Simulation summary

According to PBE, alpha-LiAlO2 ((0001) plane strained biaxially by -2.4%) has a strain energy of 14.90 meV atom⁻¹ and a mean in-plane normal stress in the tension-positive convention of -12.61 GPa.